When a freestanding (001)-oriented ZrO2 thin film 6 cation layers thick, cut from the ferroelectric orthorhombic Pca2_1 phase (c as polar axis, positive polar surface functionalized with NH2⁻ and negative one with H⁺, areal density 1 per 27 Å² each) is calculated with one-shot HSE06 on r2SCAN+rVV10 orbitals and geometries (remark: this method missed its lab check; sensitive to the arrangement of H; the k-mesh can miss a band edge), the ionization energy (IE) from the bulk VBM at the face with positive polarization charge is 6.23 eV and the ionisation energy from the bulk band edge (polarisation's negative face) is 7.57 eV.